Calculated properties

crystal, system, theory, remark, result
amorphous oxide with a metal composition of In:Ga:Zn = 4:1:1, "O atom (bonded to 3 In at 2.06 to 2.18 Å), pristine, quenched model 1", LAK on r²SCAN geometries, such values missed their lab check; a learned potential made the glass, nuclear quadrupole coupling constant C_Q of ¹⁷O 5.32 MHz
Pca2₁ Hf0.5Zr0.5O2 with an uncompensated oxygen-vacancy concentration of 3.12% of the O sublattice, "(111) film, +2% biaxial strain, one Hf16Zr16O62 SQS", PBEsol, not checked against measurements, "εr^S (static, mean) 26.6; out-of-plane static dielectric constant at fixed strain 24.9; one third of the trace of the optical dielectric tensor 5.80; εaa(0) at fixed strain, a being the long axis 23.1; constant-strain static dielectric constant, b-axis component 29.2; clamped static relative permittivity along the polar axis c 27.6"
aqueous etch step in which H3PO4 breaks the Si-O bond of the Sn-silicate cluster Si(OH)3-OSn(OH)3, "associative attack at 1 molar etchant, with 3 more water molecules included explicitly", ωB97M-V/C-PCM//B3LYP-D4, "this method missed its lab check; the change with temperature is unreliable; the metal has fewer neighbors than in many solids, so may react far more easily than its film; the metal may hold too few waters; forms with a further bridge, which can be much lower, were left out", base-10 logarithm of the per-bond Eyring rate in s⁻¹ at 80 °C and an etchant concentration of 1 mol L⁻¹ 5.1; base-10 logarithm of the per-bond Eyring rate in s⁻¹ at 160 °C and an etchant concentration of 1 mol L⁻¹ 6.5
polar orthorhombic (Pca21) ZrO2 with Y on 6.25% of the cation sites and compensating vacancies on 1.56% of the O sites, "(111) film at -1% biaxial strain, one quasi-random Zr30Y2O63 cell, uniform polarization reversal with oxygen crossing the cation planes, through Pbcm", r²SCAN+rVV10, -, mean anion travel with respect to the cation sublattice 0.705 Å; effective charge of an anion over its travel -2.01 e